Calculated properties

| Formula | System | Functional | Remark | Result |
|---|---|---|---|---|
| low-density non-crystalline InGaZnO₄ (mass density 4.75 g/cm³) | In atom (bonded to 5 O at 2.09 to 2.16 Å), melt-quench model no. 6, without defects | r2SCAN with semicore states | such values missed their lab check, which had only other elements; a learned potential made the glass | ¹¹⁵In NMR quadrupolar coupling parameter C_Q 227 MHz |
| amorphous InGaZnO_x (In/Ga/Zn molar ratio 3/1/1) | In atom (bonded to 5 O; 3.97 Å from the defect) at interstitial H (charge +1; as a hydroxyl; nearest metals In at 2.5 Å, In at 2.8 Å, In at 2.9 Å, In at 3.1 Å and In at 3.1 Å) | r2SCAN meta-GGA | such values missed their lab check, which had only other elements; a learned potential made the glass | ¹¹⁵In NMR quadrupolar coupling parameter C_Q 260 MHz; quadrupole asymmetry parameter η 0.47 |
| amorphous ternary oxide containing indium and zinc in a mole ratio of 1 to 2 | In atom (with a share of the trapped electrons; neighbours O at 2.18, 2.20, 2.26 and 2.36 Å; nearest metal Zn at 2.68 Å; 3.21 Å from the defect) at interstitial H (charge -1; as a hydroxyl; nearest metals Zn at 2.5 Å, Zn at 2.5 Å, Zn at 2.7 Å, In at 2.9 Å and Zn at 3.1 Å) | HSE06 on r2SCAN geometries | such values missed their lab check, which had only other elements; a learned potential made the glass; it may ionize in a larger cell; metals trap two of the electrons, and in HSE06 such forms are almost never as stable as charge +1; includes a lasting rearrangement of the glass | ¹¹⁵In NMR quadrupolar coupling parameter C_Q -258 MHz; quadrupole asymmetry parameter η 0.27 |
| amorphous In-Ga-Zn oxide (In:Ga:Zn = 4:1:1) | In atom (bonded to 6 O at 2.11 to 2.40 Å), defect-free, quenched sample 3 | r2SCAN with semicore states | such values missed their lab check, which had only other elements; a learned potential made the glass | ¹¹⁵In NMR quadrupolar coupling parameter C_Q 93 MHz |
| amorphous InGaZnO_x (In/Ga/Zn molar ratio 2/1/2) | In atom (bonded to 6 O at 2.09 to 2.28 Å), melt-quench model no. 3, without defects | r2SCAN with semicore states | such values missed their lab check, which had only other elements; a learned potential made the glass | ¹¹⁵In NMR quadrupolar coupling parameter C_Q -125 MHz |
| amorphous form of In₂O₃ | In atom (bonded to 5 O; 3.35 Å from the defect) at an O vacancy holding one H (charge +1; as H on metal; the missing O was bonded to 3 In; nearest metals In at 1.9 Å, In at 2.3 Å, In at 2.4 Å, In at 3.4 Å and In at 4.0 Å) | LAK on r2SCAN geometries | such values missed their lab check, which had only other elements; a learned potential made the glass; the sign means little, as η is near 1 | ¹¹⁵In NMR quadrupolar coupling parameter C_Q 180 MHz |
| amorphous In-Zn oxide (In:Zn = 1:3) | In atom (bonded to 6 O at 2.09 to 2.58 Å), defect-free, quenched sample 1 | r2SCAN with semicore states | such values missed their lab check, which had only other elements; a learned potential made the glass | ¹¹⁵In NMR quadrupolar coupling parameter C_Q 296 MHz |
| amorphous InGaZnO_x (In/Ga/Zn molar ratio 4/2/3) | In atom (bonded to 5 O; 2.57 Å from the defect) at interstitial H (charge +1; as a hydroxyl; nearest metals In at 2.6 Å, In at 2.7 Å, Zn at 2.9 Å, In at 3.2 Å and In at 3.3 Å) | HSE06 on r2SCAN geometries | such values missed their lab check, which had only other elements; a learned potential made the glass | ¹¹⁵In NMR quadrupolar coupling parameter C_Q 96 MHz |
| amorphous InGaZnO_x (In/Ga/Zn molar ratio 5/1/3) | In atom (bonded to 5 O; 3.92 Å from the defect) at interstitial H (charge -1; as H on metal; nearest metals In at 2.0 Å, In at 2.1 Å, In at 2.3 Å, Zn at 2.8 Å and Ga at 3.4 Å) | r2SCAN meta-GGA | such values missed their lab check, which had only other elements; a learned potential made the glass; usually not the lowest form at this charge | ¹¹⁵In NMR quadrupolar coupling parameter C_Q -210 MHz; quadrupole asymmetry parameter η 0.39 |
| amorphous In-Ga-Zn oxide (In:Ga:Zn = 2:2:1) | In atom (bonded to 4 O; 3.30 Å from the defect) at interstitial H (charge -1; as a hydroxyl; nearest metals Ga at 2.3 Å, In at 2.5 Å, In at 2.7 Å, In at 2.9 Å and Zn at 3.2 Å) | LAK on r2SCAN geometries | such values missed their lab check, which had only other elements; a learned potential made the glass; metals trap two of the electrons, and in HSE06 such forms are almost never as stable as charge +1 | ¹¹⁵In NMR quadrupolar coupling parameter C_Q -319 MHz |
| amorphous InGaZnO_x (In/Ga/Zn molar ratio 2/3/1) | In atom (bonded to 6 O; 3.37 Å from the defect) at interstitial H (charge +1; as a hydroxyl; nearest metals Ga at 2.4 Å, Ga at 2.7 Å, In at 2.7 Å, Zn at 2.8 Å and Ga at 2.9 Å) | LAK on r2SCAN geometries | such values missed their lab check, which had only other elements; a learned potential made the glass | ¹¹⁵In NMR quadrupolar coupling parameter C_Q 108 MHz |
| amorphous InGaZnO_x (In/Ga/Zn molar ratio 2/1/1) | In atom (bonded to 6 O at 2.08 to 2.60 Å), melt-quench model no. 2, without defects | r2SCAN meta-GGA | such values missed their lab check, which had only other elements; a learned potential made the glass | ¹¹⁵In NMR quadrupolar coupling parameter C_Q 104 MHz; quadrupole asymmetry parameter η 0.57 |
| amorphous In-Ga oxide (In:Ga = 3:1) | In atom (bonded to 6 O; 2.89 Å from the defect) at interstitial H (charge +1; as a hydroxyl; nearest metals In at 2.5 Å, In at 2.6 Å, In at 2.8 Å, In at 2.9 Å and In at 2.9 Å) | LAK on r2SCAN geometries | such values missed their lab check, which had only other elements; a learned potential made the glass; the sign means little, as η is near 1 | ¹¹⁵In NMR quadrupolar coupling parameter C_Q -187 MHz |
| amorphous ternary oxide containing indium and gallium in a mole ratio of 2 to 1 | In atom (bonded to 6 O at 2.13 to 2.44 Å), melt-quench model no. 1, without defects | r2SCAN meta-GGA | such values missed their lab check, which had only other elements; a learned potential made the glass | ¹¹⁵In NMR quadrupolar coupling parameter C_Q 190 MHz; quadrupole asymmetry parameter η 0.85 |
| amorphous In-Ga-Zn oxide (In:Ga:Zn = 10:1:1) | In atom (bonded to 5 O; to 6 O without the defect; 3.89 Å from the defect) at an O vacancy holding two H (charge 0; as two H on metals; the missing O was bonded to 3 In and 1 Zn; nearest metals In at 2.1 Å, In at 2.2 Å, Zn at 2.3 Å, In at 3.1 Å and In at 3.2 Å) | LAK on r2SCAN geometries | such values missed their lab check, which had only other elements; a learned potential made the glass | ¹¹⁵In NMR quadrupolar coupling parameter C_Q -306 MHz |
| amorphous ternary oxide containing indium and gallium in a mole ratio of 1 to 2 | In atom (bonded to 6 O; to 5 O without the defect; 2.66 Å from the defect) at interstitial H (charge +1; as a hydroxyl; nearest metals Ga at 2.5 Å, Ga at 2.6 Å, In at 2.7 Å, Ga at 2.7 Å and In at 2.9 Å) | r2SCAN meta-GGA | such values missed their lab check, which had only other elements; a learned potential made the glass; includes a lasting rearrangement of the glass | ¹¹⁵In NMR quadrupolar coupling parameter C_Q 255 MHz; quadrupole asymmetry parameter η 0.56 |